Computed values

Li2ZrP2 in P-3m1 by PET-OMat-S (machine-learned potential) => enthalpy of formation -0.96 eV atom⁻¹
AlGa2ScN4 in P2/m by TM => enthalpy of formation -0.86 eV atom⁻¹
SnPtTa6 in Pm-3 by TPSS => enthalpy of formation -0.19 eV atom⁻¹
GaRbGeBr6 in P312 by MS0 => enthalpy of formation -1.01 eV atom⁻¹
Cd2Ge2As3P in C2 by r2SCAN meta-GGA => enthalpy of formation -0.16 eV atom⁻¹
Au3Ti2 in P4/nmm by vdW-DF2 => enthalpy of formation -0.35 eV atom⁻¹
Ru2TaSi in P4/mmm by WC (remark: doubtful: it includes the strain energy of another functional's geometry) => enthalpy of formation -0.54 eV atom⁻¹
RbPbIrH6 in P3m1 by RPA@r2SCAN => enthalpy of formation -0.09 eV atom⁻¹
WRu3 in Pm-3m by WC (remark: doubtful: it includes the strain energy of another functional's geometry) => enthalpy of formation -0.02 eV atom⁻¹
ZnIn2SnO6 in R3 by r2SCAN+rVV10 => enthalpy of formation -1.84 eV atom⁻¹
AuAg2Li3F6 in C2/m by WC (remark: doubtful: it includes the strain energy of another functional's geometry) => enthalpy of formation -1.87 eV atom⁻¹
Li2KAs in R3m by RPA@r2SCAN => enthalpy of formation -0.69 eV atom⁻¹
LaAsO4 in I41/amd by r2SCAN+rVV10 => enthalpy of formation -2.64 eV atom⁻¹; vs experiment: LaAsO4 (P21/c): formation enthalpy -1556.9 kJ/mol (298 K)
Ga3InAsSb3 in R3m by DFT-LDA (remark: doubtful: it includes the strain energy of another functional's geometry) => enthalpy of formation -0.10 eV atom⁻¹
CsLi2TaS4 in I-42m by r2SCAN meta-GGA => enthalpy of formation -1.40 eV atom⁻¹
Pb2SrRb2Se4 in C2/m by r2SCAN meta-GGA => enthalpy of formation -1.26 eV atom⁻¹
BeCaSbH in P3m1 by PET-OMat-S (machine-learned potential) => enthalpy of formation -0.56 eV atom⁻¹
AgAuZnGeSe4 in I-4 by HSE06 hybrid DFT => enthalpy of formation -0.37 eV atom⁻¹
Bi3Rh4Mn4Sb in P-43m by AM05 (remark: doubtful: it includes the strain energy of another functional's geometry) => enthalpy of formation 0.04 eV atom⁻¹
SnZnSe2 in P63mc by rVV10 => enthalpy of formation -0.48 eV atom⁻¹
Ti2ZrTaN4 in Pmm2 by SCAN (remark: doubtful: it includes the strain energy of another functional's geometry) => enthalpy of formation -1.66 eV atom⁻¹
GaB3Sb4 in Pmm2 by DFT (PBEsol) => enthalpy of formation 0.34 eV atom⁻¹
CdAg2SiSSe3 in Cm by r2SCAN meta-GGA => enthalpy of formation -0.47 eV atom⁻¹
InIr7 in Fm-3m by SCAN => enthalpy of formation 0.07 eV atom⁻¹
Ga2Pb3O6 in I4/mmm by HSE06 hybrid DFT => enthalpy of formation -1.25 eV atom⁻¹
HfCuAgSe3 in Cmcm by PET-OMAD-S (machine-learned potential) => enthalpy of formation -0.66 eV atom⁻¹
CaAgP in F-43m by r2SCAN meta-GGA => enthalpy of formation -0.59 eV atom⁻¹
AlGaB2Sb4 in Amm2 by SevenNet-l3i5 (machine-learned potential) => enthalpy of formation 0.23 eV atom⁻¹
BiGa4Sb3 in I4mm by r2SCAN+D3(BJ) (remark: doubtful: it relaxed to a cell whose proportions differ from the given one's by over 8%) => enthalpy of formation 0.05 eV atom⁻¹
Sn3Ge5 in R3m by r2SCAN meta-GGA => enthalpy of formation 0.09 eV atom⁻¹
InAuSb in P4/nmm by AM05 => enthalpy of formation -0.10 eV atom⁻¹
Ru2Si3 in P-3m1 by RPA@r2SCAN => enthalpy of formation -0.28 eV atom⁻¹